Computed values

Compound	Theory	Shortest Si_ads–Si_surf distance [Å]	Nearest surface Mo distance from adsorbate Si [Å]	Nearest surface Mo distance from adsorbate C [Å]	Internal Si-C bond length of the adsorbate [Å]	d_max(C-C) within the adsorbate [Å]
cyclo[CH(Si)CHCHCHCH] adsorbed on Mo/Si-terminated tetragonal MoSi2(110)	rev-vdW-DF2	2.28	2.65	2.65	1.94	1.50